r2SCAN on HSE06 geometries gives a Se atom occupying a N lattice site in β-Si3N4 (charge -2, spin 1/2, on the N site with 3 Si at a mean 1.74 Å, about C1 symmetry, nucleus: N with 3 Si at 1.71 to 1.79 Å, 1.79 Å from the atom with the most spin) (remark: this charge is never the stable one; in a test radical the isotropic part was over 25% off the all-electron value) an isotropic ¹⁴N hyperfine coupling a of 43.8 MHz and an axial ¹⁴N hyperfine coupling b (A∥ = a + 2b) of 3.02 MHz.
PBEsol on HSE06 geometries predicts that a Ta atom occupying a Ga lattice site in wurtzite GaN [P63mc] (charge +1, spin 1/2, about Cs symmetry, nucleus: N with 3 Ga at 1.98 Å and 1 Ta at 2.05 Å, 2.05 Å from the atom with the most spin) has an isotropic ¹⁴N hyperfine coupling a of 0.47 MHz, an axial ¹⁴N hyperfine coupling b (A∥ = a + 2b) of 0.99 MHz, a quadrupole coupling eQVzz/h of ¹⁴N of -0.95 MHz and a net spin on the atom (in its Voronoi cell) of 0.038 electrons.
DD-PBE0 on HSE06 geometries predicts that Hf on Al's site next to Si on Al's site in wurtzite AlN [P63mc] (charge +1, spin 1/2, about C1 symmetry, nucleus: N with 1 Si at 1.73 Å, 2 Al at 1.92 to 1.94 Å and 1 Hf at 2.13 Å, 2.13 Å from the atom with the most spin) (remark: sensitive to the k-mesh) has an isotropic ¹⁴N hyperfine coupling a of 10.3 MHz, an axial ¹⁴N hyperfine coupling b (A∥ = a + 2b) of 1.37 MHz, a quadrupole coupling eQVzz/h of ¹⁴N of -1.11 MHz and a net spin on the atom (in its Voronoi cell) of 0.060 electrons.
PBEsol on HSE06 geometries predicts that a defect pair of an Al atom occupying a B lattice site and a Be atom occupying a B lattice site in hexagonal BN (at the measured lattice, charge 0, spin 1/2, about C1 symmetry, nucleus: N with 1 B at 1.41 Å, 1 Be at 1.59 Å and 1 Al at 1.79 Å, with the most spin) has an isotropic ¹⁴N hyperfine coupling a of 11.5 MHz, an axial ¹⁴N hyperfine coupling b (A∥ = a + 2b) of 26.6 MHz, a quadrupole coupling eQVzz/h of ¹⁴N of 3.87 MHz and a net spin on the atom (in its Voronoi cell) of 0.535 electrons.